First-principles data

compound  symmetry  case  theory  result  experimental value
TiV₂WN₂  Imm2, #44  -  PBEsol+DMFT  largest persistent d-electron local moment in the paramagnet 0.248 Bohr magnetons; largest instantaneous d-electron local moment 1.828 Bohr magnetons; ratio of the quasiparticle effective mass to the band mass 1.264  -
Y₈Te  P6̄2m, #189  neutral Xe interstitial defect, 27-atom cell  mBEEF  density of electronic states g(E) within roughly 0.4 eV on either side of the Fermi level 1.021 states/eV per atom  -
ZrIrAs  Imm2  (100) surface, 8.3 Å film  DFT-r2SCAN  work function φ 4.3 eV  -
VO₂ (100)  I4/m, #87  5.0 Å film  SOGGA  work function φ 5.2 eV  VO2 (P21/c): work function 4.81 eV